{"formula": "low-density non-crystalline InGaZnO4 (mass density 5.24 g/cm³)", "case": "O atom (bonded to 1 In and 2 Ga; 2.66 Å from the defect) at an O vacancy holding one H (charge -1; as H on metal; the missing O was bonded to 2 Ga and 1 Zn; nearest metals Ga at 2.0 Å, Ga at 2.2 Å, In at 2.6 Å, Zn at 2.6 Å and Ga at 3.3 Å)", "xc": "LAK on r2SCAN geometries", "remark": "such values missed their lab check; a learned potential made the glass; it may ionize in a larger cell; metals trap two of the electrons, and in HSE06 such forms are almost never as stable as charge +1", "¹⁷O quadrupolar coupling constant C_Q [MHz]": 4.84}
{"formula": "amorphous SiOCN with 11% H (modelled as Si40O40N18C10H14)", "case": "reaction Si-C + H2 → Si-H + H-C of one molecule with one Si-C bond, at one 1.98 Å bond picked for a low product, with the attacked Si bonded to 3 O and 1 C, and the leaving C to 2 H and 2 Si at angles of 101°, 102° and 140° to the bond", "xc": "PBE0-D3(BJ) on r2SCAN+rVV10 geometries", "remark": "not checked against measurements; the glass is a bond-switching model", "reactant complex energy with respect to the isolated molecule and the empty glass [eV]": -0.16}
{"formula": "bare Cu(111)", "case": "reaction Ru(tmm)(CO)3 → Ru(tmm)(CO)2* + CO* (Ru(tmm)(CO)3 = tricarbonyl(trimethylenemethane)ruthenium) at a full inhibitor layer of ethanol (bound by EtOH → C2H5O* + ½ H2; 4.7 per nm²), less one molecule per cell,, 1.48 nm² cell", "xc": "r2SCAN+rVV10", "remark": "the inhibitors move aside, over an unknown barrier", "length of the reacting Ru–C bond in the transition-state structure [Å]": 2.66, "length of the reacting C–Cu bond in the transition-state structure [Å]": 1.91}
{"formula": "anatase TiO2", "case": "point defect Ge_Ti, charge +1, spin 1/2, about Cs symmetry, nucleus: Ti with 6 O at 1.83 to 2.09 Å, 2.09 Å from the atom with the most spin", "xc": "HSE06", "isotropic hyperfine parameter a for ⁴⁷Ti [MHz]": 2.81, "axial component of the ⁴⁷Ti hyperfine tensor, (A∥ − a_iso)/2 [MHz]": -0.19, "C_Q(⁴⁷Ti) [MHz]": 22.7, "η_EFG": 0.07, "integrated spin magnetization in the atom's Voronoi volume [electrons]": -0.022, "integrated s spin density inside the atomic PAW sphere [electrons]": -0.001}
{"formula": "gas-phase negative ion formation via e⁻ + SiCl3I → SiCl3⁻ + I", "xc": "B2GP-PLYP-D3(BJ)//ωB97X-D3(BJ)", "remark": "not checked against measurements", "E_th (thermochemical, 0 K) [eV]": 0.23}
{"formula": "F/NH-terminated β-Si3N4(0001) (6.0 F/nm², 6.0 NH/nm²) after adsorption of 1.3 HF/nm²", "case": "removal of one surface atom as SiF4(g), cell area 1.50 nm²", "xc": "r2SCAN+rVV10", "remark": "not checked against measurements; a rebuilt layer, which a real surface needn't reach; an upper bound", "energy of removal at the most favourable site found, using surface ligands where any are needed [eV]": 4.55}
{"formula": "atomic C adlayer on Ru(10-15)", "case": "A = 1.35 nm²", "xc": "rev-vdW-DF2", "remark": "lies above a mixture of thinner and denser layers in rev-vdW-DF2", "Φ at 5.9 adsorbates per nm² [eV]": 5.63, "mean atoms-in-molecules (Bader) net charge per adsorbate at 5.9 per square nanometre [e]": -0.67}
{"formula": "gaseous Ni(O2CH)⁻", "case": "triplet, anion of: (formato)nickel", "xc": "ωB97X-D3(BJ)", "remark": "a ground state's spin is unsure", "Ni–O distance (center to ligand) [Å]": 2.281, "angle O-Ni-O [degrees]": 58}
{"formula": "reaction cod* + O* → cyclo[CCH2CH2CHCHCH2CH2CH]* + OH* on Rh(211)", "case": "cod: 1,5-cyclooctadiene", "xc": "rev-vdW-DF2", "remark": "this method missed its lab check", "activation energy relative to the separately adsorbed reactants [eV]": 1.13}
{"formula": "gas-phase reaction MoO2Br → MoO2 + Br", "xc": "RPBE//PBE0-D3(BJ)", "remark": "not checked against measurements", "ΔH_r(T = 298 K) [kJ/mol]": 361.8}
{"formula": "an N vacancy near the interface of Si3N4 on Si(111)", "case": "1.2 Å into the amorphous Si3N4 from interface 2, at a site bonded to 3 Si", "xc": "HSE06", "remark": "one site in one model; this method missed its lab check; includes rebonding", "charge transition level above the Si VBM for 0 → +1, at the fixed geometry of the initial charge state [eV]": 0.12, "ionic relaxation energy in charge state +1 after a vertical transition from charge state 0 [eV]": 0.39, "mass-weighted structural difference between the equilibrium geometries in charge states +1 and 0 [amu^½ Å]": 8.0}
{"formula": "Si2N2O", "sg": "Cmc21", "case": "Fe on Si's site, charge 0, spin 2, about C1 symmetry, nucleus: Si with 1 O at 1.62 Å and 3 N at 1.70 to 1.73 Å, 3.11 Å from the atom with the most spin", "xc": "DD-PBE0 on HSE06 geometries", "integrated spin magnetization in the atom's Voronoi volume [electrons]": 0.016}
{"formula": "gaseous AlMe(AsH3)⁻", "case": "doublet, anion of: (arsine)(methyl)aluminium", "xc": "ωB97X-D3(BJ)", "remark": "more diffuse functions might bind the anion more; the ion is at best metastable", "Al partial atomic charge (Hirshfeld) [e]": -0.43, "Hirshfeld partial charge on the methyl (Me) ligand [e]": -0.40, "Hirshfeld charge on the arsine ligand [e]": -0.17, "Hirshfeld ρ_s(Al)": 0.58, "sum of Hirshfeld atomic spin populations over the methyl ligand": 0.06, "Hirshfeld spin population on the arsine ligand": 0.35}
{"formula": "wurtzite AlN with Y on 50% of the cation sites", "case": "stress-free, one quasi-random Al24Y24N48 cell, lowest unconstrained path found for polarization reversal in 48 formula units", "xc": "r2SCAN", "remark": "not checked against measurements", "ΔE_sw (switching barrier) [meV per formula unit]": 29.1}
{"formula": "InGaZnO4 (R3m) with Sn on 4% of the In sites (4.9×10²⁰ cm⁻³)", "case": "crystal with Ga and Zn in separate layers, periodic array of neutral dopants, at the undoped r2SCAN lattice, no spin-orbit coupling", "xc": "LAK on r2SCAN geometries", "remark": "the same calculation in HSE06 missed its lab check", "electron optical mass parallel to c for the rigid-band host at equal carrier concentration [m0]": 0.361, "m*_opt ⊥ c (undoped host, rigid bands, same n) [m0]": 0.358}
{"formula": "V_O filled by two H in amorphous Ga-Zn-O, Ga:Zn = 5:1", "xc": "HISS", "remark": "a learned potential made the glass; not checked against measurements", "standard deviation over sites of the reaction energy per H for filling the vacancy from H2 gas, charge state 0 empty and 0 filled, Fermi level at the CBM [eV]": 0.33, "standard deviation over sites of the reaction energy per H for filling the vacancy from H2 gas, charge state +2 empty and 0 filled, Fermi level at the CBM [eV]": 0.39}
{"formula": "hexafluorobutadiene adsorbed on TiN(111), with a full layer of NH in the places of the next N", "case": "molecularly adsorbed at 1.08 per nm²", "xc": "r2SCAN+rVV10", "remark": "an idealized termination", "q_ads (Bader, net) [e]": -0.04, "Φ(with adsorbate) − Φ(without adsorbate) [eV]": 0.02}
{"formula": "gas-phase dissociative ionization e⁻ + TiCl(OMe)3 → TiCl(OMe)2⁺ + OCH3 + 2 e⁻", "xc": "PBE0-D3(BJ)//ωB97X-D3(BJ)", "remark": "not checked against measurements", "E_th (thermochemical, 0 K) [eV]": 11.18}
{"formula": "N2H + N⁺ dissociation channel of isolated HN3⁺", "case": "parent molecule: hydrazoic acid", "xc": "ωB97M-V//ωB97X-D3(BJ)", "remark": "not checked against measurements", "energy change on dissociation at 0 K [eV]": 8.30}
{"formula": "In-Ga-O in the amorphous phase (In:Ga at. ratio 2:1)", "case": "In atom (bonded to 6 O; 2.59 Å from the defect) at interstitial H (charge -1; as a hydroxyl; nearest metals In at 2.5 Å, Ga at 2.5 Å, In at 2.6 Å, In at 2.6 Å and In at 2.9 Å)", "xc": "HSE06 on r2SCAN geometries", "remark": "such values missed their lab check, which had only other elements; a learned potential made the glass; it may ionize in a larger cell; metals trap two of the electrons, and in HSE06 such forms are almost never as stable as charge +1; includes a lasting rearrangement of the glass", "¹¹⁵In quadrupole coupling C_Q (eQV_zz/h) [MHz]": -123}
{"formula": "alpha-quartz SiO2", "sg": "P3221", "case": "interstitial Fe, net spin 4 μB at charge 0 and 3 μB at charge -1", "xc": "HISS", "remark": "one vibration describes it poorly; such values missed their lab check", "Huang–Rhys factor on the q = 0 potential energy surface, starting from the q = -1 structure": 44, "effective vibrational energy ħΩ of the charge 0 state along the 0/-1 configuration coordinate [meV]": 26, "Huang–Rhys factor on the q = -1 potential energy surface, starting from the q = 0 structure": 32, "effective vibrational energy ħΩ of the charge -1 state along the 0/-1 configuration coordinate [meV]": 28, "emission FWHM at 0 K for hole capture in charge state -1 [eV]": 0.51}
{"formula": "MnP-type PdSi", "sg": "Pnma", "case": "relaxed using the r2SCAN functional, b the shortest axis and c the longest", "xc": "PBEsol + Boltzmann transport with a constant relaxation time", "remark": "the same calculation in r2SCAN missed its lab check on Hall coefficients for a constant mean free path", "ordinary R_H at 295 K (H ∥ a, low-field limit, negative if electron-like) [×10⁻¹⁰ m³/C]": 0.585, "initial slope dρ_H/dB of the ordinary Hall resistivity for B ∥ b at 295 K (negative if electron-like) [×10⁻¹⁰ m³/C]": -2.91, "ordinary weak-field Hall coefficient at 295 K with the field along the c axis (negative for electron-like carriers) [×10⁻¹⁰ m³/C]": 0.608, "orientationally averaged weak-field ordinary Hall coefficient at 295 K [×10⁻¹⁰ m³/C]": -0.571}
{"formula": "bare RuAl(110)", "case": "surface Al atom (bonded to 6 Ru and Al, and to 2 F of the adsorbate; 0.2 Å above the adsorbate-free surface's top heavy atom) beside reacted WF6 (split into F4W (on Al and Ru) and 2 × F (on Al and Ru)), coverage 1.00 per nm²", "xc": "PBEsol ΔSCF on r2SCAN+rVV10 geometries", "remark": "its lab check passed, but had no case like this; its calibration, in a metal, may not carry over; other products may be lower", "Al 2p3/2 BE (vs. E_F, one-point calibration to experiment) [eV]": 72.94}
{"formula": "4H-SiC", "case": "point defect Au_C, polytype 4H, site C_h, q = +3, N_def = 1E20 cm^-3, carrier scattering excluded, direction-averaged", "xc": "HSE06 (partly with r2SCAN force constants) + T-matrix and Boltzmann transport", "remark": "the same calculation in r2SCAN missed its lab check on dopants that give free carriers; the defect's scattering is probably a little low; from a small supercell, whose images affect the defect strongly", "lattice thermal conductivity at 300 K with defect scattering from force-constant changes only [W/m-K]": 211}
{"formula": "the reaction Al(CH3CH(CH2)CH3)2* + TaCl5* → Al(CH3CH(CH2)CH3)2Cl* + TaCl4* on Al-terminated Al3Ta(110)", "xc": "harmonic transition-state theory on r2SCAN+rVV10//rev-vdW-DF2", "remark": "the same calculation in rev-vdW-DF2 missed its lab check on barriers; a lower minimum lies just before the saddle", "log10 of the forward rate constant in s⁻¹ at 200 °C, per site at unit coverages": 8.9, "log10 of the forward rate constant in s⁻¹ at 300 °C, per site at unit coverages": 9.5, "log10 of the forward rate constant in s⁻¹ at 400 °C, per site at unit coverages": 9.9}
{"formula": "surface decomposition of SiHBr2* to SiBr2* + H* on the Si termination of Mo3Si(110)", "xc": "r2SCAN+rVV10//rev-vdW-DF2", "remark": "not checked against measurements", "ΔE_r (each adsorbed species calculated separately) [eV]": 0.12}
{"formula": "surface decomposition of SiBr2CH3* to SiBrCH3* + Br* on the Si termination of TaSi2(10-12)", "xc": "optB88-vdW//rev-vdW-DF2", "remark": "not checked against measurements", "ΔE_r (each adsorbed species calculated separately) [eV]": -0.34}
{"formula": "single gas-phase pair of neutral Co and Bi atoms", "case": "lowest unrestricted SCF solution located", "xc": "scalar-relativistic r2SCAN", "N_α − N_β at R = 0.35 Å": 4, "N_α − N_β at R = 0.4 Å": 2, "N_α − N_β at R = 0.45 Å": 2, "N_α − N_β at R = 0.5 Å": 2, "N_α − N_β at R = 0.6 Å": 2, "N_α − N_β at R = 0.7 Å": 2}
{"formula": "single gas-phase pair of neutral Ga and Pd atoms", "case": "state: lowest found, energy reference: free atoms", "xc": "scalar-relativistic PBE0", "remark": "not checked against measurements", "interaction energy at a separation of 0.7 Å [eV]": 643.2, "interaction energy at a separation of 0.8 Å [eV]": 390.9, "interaction energy at a separation of 0.9 Å [eV]": 245.1, "interaction energy at a separation of 1 Å [eV]": 155.5, "interaction energy at a separation of 1.1 Å [eV]": 98.26, "interaction energy at a separation of 1.2 Å [eV]": 60.55}
{"formula": "reaction Mo(acac)3(g) + 9 H2O2(g) → Mo(s) + 9 CO2(g) + 6 CO(g) + 39/2 H2(g)", "case": "acac: acetylacetonate", "xc": "optB88-vdW//rev-vdW-DF2", "remark": "this method missed its lab check, putting depositions too far uphill", "electronic energy change of the reaction, ΔE [eV]": -12.77, "reaction free energy at 200 °C with each gas at 1 bar [eV]": -31.92, "reaction free energy at 300 °C with each gas at 1 bar [eV]": -35.03, "reaction free energy at 400 °C with each gas at 1 bar [eV]": -38.16}
{"formula": "bare monoclinic HfO2(001)", "case": "ordered monolayer of the carboxylic acid C5H10O2 (R-COOH → RCOO* + H*, R = butyl, H* on a surface anion), 2.53 molecules per nm², 2 per cell", "xc": "optB88-vdW on rev-vdW-DF2 geometries", "remark": "not checked against measurements; includes a rearrangement of the surface", "reaction energy per molecule relative to the uncoated surface and gas-phase molecules (negative = favorable) [eV]": -3.09}
{"formula": "bixbyite In2O3", "sg": "Ia-3", "case": "point defect Mg_In, charge 0, spin 1/2, on the In site with 6 O at a mean 2.19 Å, about C2 symmetry, nucleus: In with 6 O at 2.12 to 2.23 Å, 2.23 Å from the atom with the most spin, mean of 2 alike", "xc": "PBEsol on HSE06 geometries", "remark": "a lower, rearranged state exists; the isotropic part lacks core polarization", "isotropic part of the ¹¹⁵In hyperfine interaction [MHz]": -55.2, "¹¹⁵In anisotropic HF coupling A_aniso (A∥ = A_iso + 2A_aniso) [MHz]": -1.40}